Simulation summary

- LaTa2N4 [Cmcm]: DFT (r2SCAN) density ρ 10.63 g/cm³, E_hull (compound itself excluded from the hull) 2 meV atom⁻¹, cohesive energy per atom 7.02 eV/atom, density of states at the Fermi level 0.18 per eV per atom
- Cu4P10Sb [R3m, #160]: DFT (r2SCAN) density ρ 4.21 g/cm³, E_hull (compound itself excluded from the hull) 25 meV atom⁻¹, cohesive energy per atom 3.59 eV/atom, density of states at the Fermi level 0.20 per eV per atom